Computed values

HfNiPt (P4/nmm, No. 129) was studied in r2SCAN, where its CIE L* equals 84, its a* equals -1, its CIELAB b* (+ yellow, − blue) equals 1 and its chroma C* equals 1. PuNi<sub>5</sub> (P6/mmm, No. 191) was studied in r2SCAN, where its CIE L* equals 84, its a* equals -3, its CIELAB b* (+ yellow, − blue) equals 4 and its chroma C* equals 5. Zn4InSn (F-43m) was studied in r2SCAN, where its CIE L* equals 97, its a* equals 0.00, its CIELAB b* (+ yellow, − blue) equals 0.00 and its chroma C* equals 0.00. Within r2SCAN, Sc<sub>2</sub>RhAg (P4/mmm, No. 123) is found to have a CIE L* of 68, an a* of 10, a CIELAB b* (+ yellow, − blue) of 9 and a chroma C* of 13. Y2MoC2 (P42/mnm) was studied in r2SCAN, where its CIE L* equals 70, its a* equals 6, its CIELAB b* (+ yellow, − blue) equals 1 and its chroma C* equals 6. Within r2SCAN, Sr2NiAuIn4 (Amm2) is found to have a CIE L* of 79, an a* of -2, a CIELAB b* (+ yellow, − blue) of 0.00 and a chroma C* of 2. Within r2SCAN, CaNiGeN (P4/nmm, No. 129) is found to have a CIE L* of 67, an a* of -6, a CIELAB b* (+ yellow, − blue) of 9 and a chroma C* of 11. Within r2SCAN, MoAl<sub>12</sub> (Im-3, No. 204) is found to have a CIE L* of 87, an a* of 1, a CIELAB b* (+ yellow, − blue) of -1 and a chroma C* of 1. LaNi<sub>2</sub> (I4<sub>1</sub>/amd, No. 141) was studied in r2SCAN, where its CIE L* equals 81, its a* equals -1, its CIELAB b* (+ yellow, − blue) equals 3 and its chroma C* equals 3. LaAu (Pnma, No. 62) was studied in r2SCAN, where its CIE L* equals 81, its a* equals -5, its CIELAB b* (+ yellow, − blue) equals 16 and its chroma C* equals 17. YCu6Zn6 (Immm) was studied in r2SCAN, where its CIE L* equals 88, its a* equals -1, its CIELAB b* (+ yellow, − blue) equals 10 and its chroma C* equals 10. Within r2SCAN, LaHfNi<sub>4</sub>Al<sub>2</sub> (P-6m2, No. 187) is found to have a CIE L* of 77, an a* of -1, a CIELAB b* (+ yellow, − blue) of 5 and a chroma C* of 5. Within r2SCAN, ZrTiCo (P2<sub>1</sub>/m, No. 11) is found to have a CIE L* of 78, an a* of 0.00, a CIELAB b* (+ yellow, − blue) of 1 and a chroma C* of 2. SrAg<sub>2</sub>Sn<sub>2</sub> (I4/mmm, No. 139) was studied in r2SCAN, where its CIE L* equals 71, its a* equals 1, its CIELAB b* (+ yellow, − blue) equals -9 and its chroma C* equals 9. Within r2SCAN, LaZn<sub>2</sub>Ge<sub>2</sub> (I4/mmm, No. 139) is found to have a CIE L* of 80, an a* of 3, a CIELAB b* (+ yellow, − blue) of 3 and a chroma C* of 4. Within r2SCAN, SrAuAl<sub>4</sub>Ge<sub>2</sub> (R-3m, No. 166) is found to have a CIE L* of 72, an a* of -4, a CIELAB b* (+ yellow, − blue) of -4 and a chroma C* of 6.